DFT results

Mo5B2P [I4/mcm, #140]; DFT-HSE06; D(E) averaged from about 0.4 eV below to about 0.4 eV above EF: 0.503 states/eV per atom
TaHf3N4 [Pmm2, #25]; MS-B86bl; D(E) averaged from about 0.4 eV below to about 0.4 eV above EF: 0.309 states/eV per atom